Calculated properties

With a mean-field microkinetic model on RPBE//rev-vdW-DF2 (worse than guessing on published processes), we obtain for thermal ALD Rh on Rh(211), pulse sequence Rh(C5H5)(CO)2 → H<sub>2</sub> (doses: 10 Pa for 2 s then 100 Pa for 10 s, with 5 s purges) (remark: this model missed its lab check; every site acts as a step edge in the model; the precursor already loosens a ligand as it lands; the model has no sink for the precursor's carbon, so any that stays limits growth; self-limited growth) a net Rh loading per cycle at T = 200 °C of 3.0 atoms/nm².